* triclinic K2HgMnCl6 in #2: r2SCAN+U+rVV10 largest spin moment within a sphere 4.45 μB